Within WC, cubic Ba2PbTiO6 in Fm-3m is found to have a hole mass (harmonic mean over directions) of 1.126 m_e.

Within N12, monoclinic C2H8BrN in C2/m is found to have a hole mass (harmonic mean over directions) of 2.234 m_e.

tetragonal Be2CuScTe4 in I-42m (with the lattice vectors of Be2CuGaTe4) was studied in DFT-LDA, where its hole mass (harmonic mean over directions) equals 0.704 m_e.

alpha-tetrathiafulvalene (C6H4S4) in P21/c (+0.5% biaxial strain in the (001) plane) was studied in rVV10, where its hole mass (harmonic mean over directions) equals 2.124 m_e.